At the r2SCAN+rVV10 level, Nb3ICl7 in P3m1, trigonal shows a pressure derivative of the band gap of 14.4 meV/GPa, a calculated ∂E_g/∂(ln V) of -0.24 eV, a calculated rate of change of the minimum vertical gap with the natural logarithm of volume of 0.33 eV, a d ln M/d ln V of 0.26 and a modulus of hydrostatic compression of 16.9 GPa.

At the r²SCAN level, Cs2LiCo(CN)6 in Fm-3m, cubic shows a pressure derivative of the band gap of 54.5 meV/GPa, a calculated ∂E_g/∂(ln V) of -1.55 eV, a calculated rate of change of the minimum vertical gap with the natural logarithm of volume of -1.75 eV and a modulus of hydrostatic compression of 28.4 GPa.

At the r²SCAN level, ZnRuTaO6 (zinc ruthenium tantalum oxide) in P42nm, tetragonal shows a pressure derivative of the band gap of -10.2 meV/GPa, a calculated ∂E_g/∂(ln V) of 2.09 eV, a calculated rate of change of the minimum vertical gap with the natural logarithm of volume of 1.55 eV, a d ln M/d ln V of 0.16 and a modulus of hydrostatic compression of 205 GPa.

At the r2SCAN+rVV10 level, C5H8N6O in P-1, triclinic shows a pressure derivative of the band gap of -63.8 meV/GPa, a calculated ∂E_g/∂(ln V) of 0.91 eV, a calculated rate of change of the minimum vertical gap with the natural logarithm of volume of 0.30 eV and a modulus of hydrostatic compression of 14.2 GPa.

At the r2SCAN+rVV10 level, W3MoTe6Se2 in P-6m2, hexagonal shows a pressure derivative of the band gap of 33.6 meV/GPa, a calculated ∂E_g/∂(ln V) of -1.18 eV, a calculated rate of change of the minimum vertical gap with the natural logarithm of volume of -1.18 eV and a modulus of hydrostatic compression of 35.2 GPa.

According to r2SCAN+U, Fe5Sn(PO4)6 in R3 has a pressure derivative of the band gap of -12.4 meV/GPa, a calculated ∂E_g/∂(ln V) of 1.80 eV, a calculated rate of change of the minimum vertical gap with the natural logarithm of volume of 1.77 eV, a d ln M/d ln V of 0.03 and a modulus of hydrostatic compression of 146 GPa.

At the r²SCAN level, Sr(AsF6)(BF4) in Pnma, orthorhombic shows a pressure derivative of the band gap of 20.2 meV/GPa, a calculated ∂E_g/∂(ln V) of -0.82 eV, a calculated rate of change of the minimum vertical gap with the natural logarithm of volume of -0.82 eV and a modulus of hydrostatic compression of 40.8 GPa.

According to r2SCAN+U, Ag2Ni2TeO6 in C2/m, monoclinic has a pressure derivative of the band gap of 22.6 meV/GPa, a calculated ∂E_g/∂(ln V) of -2.46 eV, a calculated rate of change of the minimum vertical gap with the natural logarithm of volume of -3.06 eV, a d ln M/d ln V of 0.04 and a modulus of hydrostatic compression of 109 GPa.

According to r2SCAN+U, K14Fe4O13 (potassium iron oxide) in P21/c, monoclinic has a pressure derivative of the band gap of 76.8 meV/GPa, a calculated ∂E_g/∂(ln V) of -3.49 eV, a calculated rate of change of the minimum vertical gap with the natural logarithm of volume of -3.50 eV, a d ln M/d ln V of 0.06 and a modulus of hydrostatic compression of 45.4 GPa.

At the r²SCAN level, Pb2(CO3)Cl2 in P4/mbm shows a pressure derivative of the band gap of 6.0 meV/GPa, a calculated ∂E_g/∂(ln V) of -0.28 eV, a calculated rate of change of the minimum vertical gap with the natural logarithm of volume of -0.41 eV and a modulus of hydrostatic compression of 46.4 GPa.

According to r2SCAN+rVV10, Li(XeF2)3(AsF6) in P21, monoclinic has a pressure derivative of the band gap of -48.4 meV/GPa, a calculated ∂E_g/∂(ln V) of 0.70 eV, a calculated rate of change of the minimum vertical gap with the natural logarithm of volume of 0.51 eV and a modulus of hydrostatic compression of 14.4 GPa.

According to r²SCAN, ReP3 (rhenium phosphide) in Pnma, orthorhombic has a pressure derivative of the band gap of 1.8 meV/GPa, a calculated ∂E_g/∂(ln V) of -0.32 eV, a calculated rate of change of the minimum vertical gap with the natural logarithm of volume of -0.32 eV and a modulus of hydrostatic compression of 178 GPa.